At the r2SCAN meta-GGA level, TmZn2 in Imma (remark: 4f levels left out) shows a calculated VBM–CBM gap of 0.00 eV.

According to r²SCAN+rVV10, Mg4Hg11VS16 in Fmm2 has a mass density of 6.08 g/cm³, a decomposition energy ΔE_d (compound minus competing phases) of 96 meV atom⁻¹ and a cohesive energy of 2.76 eV/atom.

According to HSEsol, Bi12In20PoSe47 in P1 has an enthalpy of formation of -0.45 eV/atom.

At the r2SCAN meta-GGA level, the (10-1) surface plane of Ti6C3O2 in C2/m shows a surface energy of 1.80 J m⁻².